compound  space group  system  theory  result
ordered ZnS0.5Te0.5  P-4m2, No. 115  -0.8% uniaxial strain along [001]  DFT (LDA)  E_strain 0.233 meV per atom; uniaxial stress (tension positive) -0.401 GPa
Sn2CdPbSe4  Pmmm, No. 47  +1.12% shear strain between [100] and [010]  LAK  E_strain 0.205 meV per atom; stress in shear 0.196 GPa
BiScS3  R3c, No. 161  -0.8% uniaxial strain along [1-100]  PET-OMAD-S (machine-learned potential)  E_strain 0.302 meV per atom; uniaxial stress (tension positive) -0.500 GPa
ZnSn2PbS4  Cm, No. 8  +3% biaxial strain in the (100) plane, other dimensions held  r2SCAN+SOC  E_strain 9.373 meV per atom; mean biaxial stress (tension positive) 1.804 GPa
KTaO3  Pm-3m  -2% uniaxial strain along [111]  DFT (LDA)  E_strain 4.327 meV per atom; uniaxial stress (tension positive) -5.308 GPa
ordered In0.5Al0.5N  R-3m, No. 166  +3.6% biaxial strain in the (0001) plane, other dimensions held  PET-OMAD-S+D3(BJ) (machine-learned potential)  E_strain 42.76 meV per atom; mean biaxial stress (tension positive) 16.88 GPa
Pb2SnS2Te  P-3m1  -1.2% uniaxial strain along [0001]  DFT-PBEsol  E_strain 0.594 meV per atom; uniaxial stress (tension positive) -0.541 GPa
Al2O3  R3m, No. 160  +3% biaxial strain in the (0001) plane, other dimensions held  DFT (r2SCAN)  E_strain 29.55 meV per atom; mean biaxial stress (tension positive) 16.86 GPa
MgInAlO4  R3m  +2% uniaxial strain along [0001], other dimensions held  DFT-PBEsol  E_strain 3.331 meV per atom; uniaxial stress (tension positive) 5.092 GPa
Sn3GeS2Se6  P3m1, No. 156  +2.4% uniaxial strain along [1-100]  SevenNet-0+D3(BJ) (machine-learned potential)  E_strain 2.877 meV per atom; uniaxial stress (tension positive) 1.589 GPa
Al3In2PAs4  I-4m2, No. 119  +2.4% shear strain between [001] and [100]  DFT (LDA)  E_strain 2.019 meV per atom; stress in shear 1.133 GPa
Cd2Mg2SSe3  P3m1, No. 156  +2% biaxial strain in the (11-20) plane  WC  E_strain 4.382 meV per atom; mean biaxial stress (tension positive) 1.451 GPa
ScHf4Ti  Amm2  +2.4% biaxial strain in the (100) plane  PET-OMat-S (machine-learned potential)  E_strain 15.48 meV per atom; mean biaxial stress (tension positive) 4.516 GPa
CsRbTe2  Pmc21  +2% biaxial strain in the (001) plane  DFT (r2SCAN)  E_strain 2.113 meV per atom; mean biaxial stress (tension positive) 0.369 GPa
Al5Ga2As2Sb5  R3m, No. 160  +1.2% uniaxial strain along [0001]  Hartree-Fock  E_strain 1.677 meV per atom; uniaxial stress (tension positive) 1.573 GPa
Ag2CdSiS4  Pmn21  -2.4% biaxial strain in the (010) plane  r2SCAN+D3(BJ)+SOC  E_strain 4.888 meV per atom; mean biaxial stress (tension positive) -1.440 GPa
YKS2  R-3m, No. 166  +2% biaxial strain in the (11-20) plane, other dimensions held  PET-OMAD-S (machine-learned potential)  E_strain 6.410 meV per atom; mean biaxial stress (tension positive) 1.968 GPa
beta-Si3N4  P63/m  +1% uniaxial strain along [0001]  DFT (r2SCAN)  E_strain 1.678 meV per atom; uniaxial stress (tension positive) 5.149 GPa
chalcopyrite ZnSnN2  I-42d  -0.5% biaxial strain in the (001) plane  DFT (r2SCAN)  E_strain 0.364 meV per atom; mean biaxial stress (tension positive) -0.870 GPa
Ga2Li2ScCa  P-3m1, No. 164  +3% biaxial strain in the (0001) plane  PET-OMat-S (machine-learned potential)  E_strain 11.46 meV per atom; mean biaxial stress (tension positive) 2.764 GPa
CsZnTlF4  I4mm  +1% uniaxial strain along [001]  DFT (r2SCAN)  E_strain 0.196 meV per atom; uniaxial stress (tension positive) 0.321 GPa
Al3InPAs3  Pmm2, No. 25  -2% uniaxial strain along [010]  r2SCAN+D3(BJ)-ATM  E_strain 3.362 meV per atom; uniaxial stress (tension positive) -2.330 GPa
AlGa2BP4  Amm2, No. 38  -4.5% uniaxial strain along [010], other dimensions held  r2SCAN+D4  E_strain 25.90 meV per atom; uniaxial stress (tension positive) -10.65 GPa
ordered Sn0.125Ge0.125Si0.75  Pm, No. 6  +2.25% shear strain between [100] and [001]  CHGNet 0.3.0 (machine-learned potential)  E_strain 0.372 meV per atom; stress in shear 0.254 GPa